DFT results

Crystal & Symmetry & Theory & Result \\
\hline
InSiSe3 & R-3, no. 148 & r2SCAN & high-frequency dielectric constant 7.64 \\
GaPt5Mn2 & Cmmm, no. 65 & r2SCAN & theoretical density 16.10 g/cm³; E_hull (compound itself excluded from the hull) -31 meV atom⁻¹; cohesive energy 5.36 eV/atom; density of states at the Fermi level 0.28 per eV per atom \\